DFT results

When the reaction HfCl4 → HfCl3* + Cl* at a full inhibitor layer of 1,3-diisopropylimidazol-2-ylidene (bound by IiPr → C9H15N2* + ½ H2; 1.9 per nm²) on pristine Ru(0001) (in-plane cell area 1.57 nm², pressure of the gas 10 Pa) is calculated with transition-state theory on optB88-vdW//r2SCAN+rVV10 (remark: not checked against measurements; an unconfirmed saddle; the inhibitors move aside, over an unknown barrier; with estimated vibrations), the Arrhenius activation energy for reaction from the adsorbed state (250 °C) is 1.57 eV, the log10(k/s⁻¹) from the adsorbed state at 250 °C is -3.1, the log10 of the back-reaction rate constant in s⁻¹ at 250 °C is -2.2 and the log10 of the reactive sticking coefficient at 250 °C is -14.8.

We ran transition-state theory on r2SCAN+rVV10 on the reaction SiH3(NSi2H6) → SiH2(NSi2H6)* + H* at a full inhibitor layer of aniline (bound by aniline → C6H6N* + ½ H2; 5.4 per nm²), less one molecule per cell, on bare Cu(111) (1.48 nm² cell, gas at 10 Pa) (remark: not checked against measurements; an unconfirmed saddle; the top may be a constrained point on the way into the layer; with estimated vibrations) and found that its Arrhenius activation energy for reaction from the adsorbed state (250 °C) is 0.10 eV, its log₁₀ of the Arrhenius prefactor for the surface reaction starting from the adsorbed state, in s⁻¹, at 250 °C is 10.0, its log10(k/s⁻¹) from the adsorbed state at 250 °C is 9.0, its log10 of the back-reaction rate constant in s⁻¹ at 250 °C is 9.0 and its log10 of the reactive sticking coefficient at 250 °C is -5.0.

When the reaction Ge-H* + MoCl5 → Ge-MoCl4* + HCl on Ge(100)-(2×1) with two H per dimer, one on each dimer atom (in-plane cell area 1.28 nm², pressure of the gas 10 Pa) is calculated with transition-state theory on optB88-vdW//r2SCAN+rVV10 (remark: r2SCAN+rVV10 missed its lab check on sticking probabilities; an electron probably moves on adsorption), the Arrhenius activation energy for reaction from the adsorbed state (250 °C) is 0.52 eV and the log10(k/s⁻¹) from the adsorbed state at 250 °C is 8.3.

We ran transition-state theory on HSE06-D3(BJ)//r2SCAN+rVV10 on the reaction O-H* + Ru(EtCp)2 → O-Ru(EtCp)* + EtCpH (Ru(EtCp)2 = bis(ethylcyclopentadienyl)ruthenium) on OH/H-terminated Si<sub>0.5</sub>Ge<sub>0.5</sub>(100) (Si-OH and Ge-H on every dimer, alternating from side to side along the row) (in-plane cell area 1.22 nm², pressure of the gas 10 Pa) (remark: r2SCAN+rVV10 missed its lab check on sticking probabilities; one random arrangement of the alloy) and found that its Arrhenius activation energy for reaction from the adsorbed state (250 °C) is 2.20 eV, its log10(k/s⁻¹) from the adsorbed state at 250 °C is -9.7, its log10 of the back-reaction rate constant in s⁻¹ at 250 °C is 7.2 and its log10 of the reactive sticking coefficient at 250 °C is -17.9.